Calculated properties

At the r2SCAN level, alpha-CeC$_2$ shows a wavelength (dip in reflectance) of 480 nm and a reflectance (dip in reflectance) of 44 %.
According to r2SCAN, Mn$_3$Mo$_3$B$_4$ in Amm2, No. 38 has a states at the Fermi level per eV per atom of its element (Mo 4d) of 0.42, a states at the Fermi level per eV per atom of its element (Mn 3d) of 0.48 and a states at the Fermi level per eV per atom of its element (B 2p) of 0.067.
According to r2SCAN+rVV10, Na5BiTe4 in Immm has a mean electron mass of 0.28 m_e.
According to r2SCAN, CoFeP in P$\bar{6}$2m, No. 189 has a magnetisation of 0.76 T and a spin polarisation at Fermi level of -41 %.